compound  space group  case  theory  remark  result
ordered CaSe<sub>0.8</sub>Te<sub>0.2</sub>  I4/m  neutral H interstitial, cell size N<sub>atoms</sub> = 30  r2SCAN  -  total spin moment m<sub>s</sub> of the cell 1 μB
Nb<sub>3</sub>C<sub>2</sub>  R-3c  -  PET-OMat-S (machine-learned potential)  without LO-TO splitting  ω<sub>max</sub>(Γ) 680 1/cm
Pd<sub>4</sub>MgCa<sub>2</sub>Sb<sub>3</sub>  P-4m2  Cd substituting for Ca, 1 out of 8  PBEsol  -  ΔE<sub>sub</sub> 2.6 eV
Rh<sub>5</sub>NbSi  P4/mmm  neutral N interstitial, cell size N<sub>atoms</sub> = 28  v2-sregTM  -  average DOS within approximately ±0.4 eV of the Fermi level 0.679 states/eV per atom